When La migration by the interstitial mechanism in Si3N4 (β-phase, charge +3) is calculated with HSE06 (remark: this method missed its lab check), the diffusion barrier along [0 0 1] is 0.31 eV. When the (11-20) facet of ordered Mg0.5Hg0.5Te (R3m, No. 160) (top layer MgHgTe2, then MgHgTe2, from the bulk band edges) is calculated with HSE06, the ionisation energy is 5.61 eV.